At the the study of adsorption in BEEF-vdW (on RPBE's structures) level, monoclinic La₂Mn₂Si₂C (001) [C2/m] shows a σ_BEEF-vdW(ΔE_ads(H)) of 0.11 eV, a σ_BEEF-vdW(ΔE_ads(N)) of 0.55 eV and a spread of the difference between the H* and N* binding energies across the BEEF-vdW ensemble of 0.48 eV.
According to the study of adsorption in BEEF-vdW (on RPBE's structures), hexagonal Zr₆FeAl₂ (112̄0) [P6̄2m] has a σ_BEEF-vdW(ΔE_ads(H)) of 0.07 eV.
At the the study of adsorption in BEEF-vdW (on RPBE's structures) level, the (001) surface of La2Pd2Ga [Immm] shows a σ_BEEF-vdW(ΔE_ads(H)) of 0.13 eV, a σ(E_ads) of CO from the BEEF-vdW ensemble of 0.22 eV and a σ_BEEF-vdW(ΔE_ads(H) − ΔE_ads(CO)) of 0.15 eV.
According to the study of adsorption in BEEF-vdW (on RPBE's structures), hexagonal Ni₂Si₃ (101̄3) [P6₃/mmc] has a σ_BEEF-vdW(ΔE_ads(H)) of 0.07 eV, a σ_BEEF-vdW(ΔE_ads(S)) of 0.16 eV and a spread of the difference between the H* and S* binding energies across the BEEF-vdW ensemble of 0.21 eV.
At the the study of adsorption in BEEF-vdW (on RPBE's structures) level, tetragonal Th₂Pt₂Au (201) [P4/mbm] shows a σ_BEEF-vdW(ΔE_ads(H)) of 0.13 eV, a σ(E_ads) of CO from the BEEF-vdW ensemble of 0.17 eV and a σ_BEEF-vdW(ΔE_ads(H) − ΔE_ads(CO)) of 0.16 eV.
At the the study of adsorption in BEEF-vdW (on RPBE's structures) level, the (01-12) surface of Zr3N2 [R-3c] shows a σ_BEEF-vdW(ΔE_ads(H)) of 0.07 eV.
At the the study of adsorption in BEEF-vdW (on RPBE's structures) level, tetragonal Cu₂HgSnTe₄ (001) [I4̄2m] shows a σ_BEEF-vdW(ΔE_ads(H)) of 0.14 eV.
At the the study of adsorption in BEEF-vdW (on RPBE's structures) level, monoclinic Cu₄AuZn (010) [P2₁/m] (slab: large) shows a σ_BEEF-vdW(ΔE_ads(H)) of 0.09 eV, a σ_BEEF-vdW(ΔE_ads(S)) of 0.16 eV and a spread of the difference between the H* and S* binding energies across the BEEF-vdW ensemble of 0.13 eV.
At the the study of adsorption in BEEF-vdW (on RPBE's structures) level, orthorhombic V₃CAs (130) [Cmcm] shows a σ_BEEF-vdW(ΔE_ads(H)) of 0.07 eV.
At the the study of adsorption in BEEF-vdW (on RPBE's structures) level, monoclinic Pd₇Te₃ (112̄) [C2/m] shows a σ_BEEF-vdW(ΔE_ads(H)) of 0.12 eV, a σ_BEEF-vdW(ΔE_ads(S)) of 0.21 eV and a spread of the difference between the H* and S* binding energies across the BEEF-vdW ensemble of 0.13 eV.
According to the study of adsorption in BEEF-vdW (on RPBE's structures), orthorhombic MgNi₅As₂ (110) [Immm] has a σ_BEEF-vdW(ΔE_ads(H)) of 0.09 eV, a σ_BEEF-vdW(ΔE_ads(S)) of 0.13 eV and a spread of the difference between the H* and S* binding energies across the BEEF-vdW ensemble of 0.13 eV.
At the the study of adsorption in BEEF-vdW (on RPBE's structures) level, orthorhombic NbMo₃B₄ (211) [Amm2] shows a σ_BEEF-vdW(ΔE_ads(H)) of 0.08 eV, a σ(E_ads) of CO from the BEEF-vdW ensemble of 0.10 eV and a σ_BEEF-vdW(ΔE_ads(H) − ΔE_ads(CO)) of 0.10 eV.